Simulation summary

crystal, system, method, remark, result
amorphous Si3N4 with 4.3 NH2 and 4.3 NH per nm², "hexamethyldisilazane adsorbed, 1.16 nm² cell", transition-state theory on rev-vdW-DF2//r2SCAN+rVV10, not checked against measurements; one patch of a glass that a learned potential made; the slab has a lower form, activation energy for molecular desorption from the Arrhenius equation at 250 °C 0.63 eV; log10 of the rate constant for non-dissociative desorption in s⁻¹ at 150 °C 10.6; log10 of the rate constant for non-dissociative desorption in s⁻¹ at 250 °C 12.1; log10 of the rate constant for non-dissociative desorption in s⁻¹ at 350 °C 13.1
a-SiO₂ slab with 4.1 surface OH per nm², "bis(2,4-dimethylpentadienyl)ruthenium adsorbed on a full inhibitor layer of (dimethylamino)trimethylsilane (bound by SiMe3(NMe2) + H* → SiC3H9* + C2H7N; 2.8 per nm²), less one molecule per cell,, 1.45 nm² cell", transition-state theory on HSE06-D3(BJ)//r2SCAN+rVV10, not checked against measurements; one patch of a glass that a learned potential made; the slab has a lower form; with estimated vibrations, activation energy for molecular desorption from the Arrhenius equation at 250 °C 0.71 eV; log10 of the rate constant for non-dissociative desorption in s⁻¹ at 150 °C 10.5; log10 of the rate constant for non-dissociative desorption in s⁻¹ at 250 °C 12.1
bare (110) face of tungsten, "MoCl5 adsorbed on a full inhibitor layer of benzenethiol (bound by PhSH → C6H5* + S* + ½ H2; 2.0 per nm²), 1.48 nm² cell", transition-state theory on r2SCAN+rVV10, "not checked against measurements; the inhibitors move aside, over an unknown barrier; with estimated vibrations", activation energy for molecular desorption from the Arrhenius equation at 400 °C 2.10 eV; log10 of the pre-exponential factor for molecular desorption in s⁻¹ at 400 °C 18.7; log10 of the rate constant for non-dissociative desorption in s⁻¹ at 250 °C -1.5; log10 of the rate constant for non-dissociative desorption in s⁻¹ at 400 °C 3.0; log10 of the rate constant for non-dissociative desorption in s⁻¹ at 550 °C 5.8
bare Ru(0001), "MoCl5 adsorbed on a full inhibitor layer of butanethiol (bound by BuSH → C4H9S* + ½ H2; 5.7 per nm²), 1.57 nm² cell", transition-state theory on r2SCAN+rVV10, "not checked against measurements; each molecule is taken to wait as the bound ion; the adsorbed precursor is ionized, so this holds only at about one per cell; with estimated vibrations", activation energy for molecular desorption from the Arrhenius equation at 400 °C 1.47 eV; log10 of the pre-exponential factor for molecular desorption in s⁻¹ at 400 °C 16.8; log10 of the rate constant for non-dissociative desorption in s⁻¹ at 250 °C 2.7; log10 of the rate constant for non-dissociative desorption in s⁻¹ at 400 °C 5.8; log10 of the rate constant for non-dissociative desorption in s⁻¹ at 550 °C 7.8